First-principles data

PBEsol, for the best-conducting or the mean polarisation run on CdSn5P4 in I4/m, wavelength: 532, thickness: 10 finished: Epl of the lowest plasmon mode (best-conducting or average polarization) = 15.26 eV